DFT results

crystal & space group & case & functional & result \\
\hline
CsBaSrPt & P3m1, trigonal & - & r²SCAN+rVV10 & volume 53.0 Å³/atom \\
HfV$_2$Ru$_5$Ge$_2$ & R$\bar{3}$m, rhombohedral & - & DFT (r2SCAN) & largest atomic moment 0.90 μB; magnetisation 0.00 T; size of the spin polarisation at Fermi level 0.0 %; lead of parallel spins over the best other order -24 meV per magnetic atom \\
InAl$_3$N$_4$ & Pm, monoclinic & - & DFT (r2SCAN) & density 4.53 g/cm³; cohesive energy 5.25 eV/atom \\
OsPtSi & Pnma, orthorhombic & (111) face & DFT (r2SCAN) & surface energy 2.31 J/m2 \\
Ba$_2$CeAs$_2$H$_2$ & R$\bar{3}$m, rhombohedral & - & r²SCAN+rVV10 & calculated band gap 0.86 eV \\
HoPt & Pnma & - & DFT (r2SCAN) & volume 21.5 Å³/atom \\
KVO$_3$·H$_2$O & Pna2$_1$, orthorhombic & - & DFT (r2SCAN) & density 2.60 g/cm³; energy above competing phases 13 meV/atom; cohesive energy 4.66 eV/atom \\
ErTmIr$_2$ & Fm$\bar{3}$m, cubic & - & DFT (r2SCAN) & volume 19.0 Å³/atom \\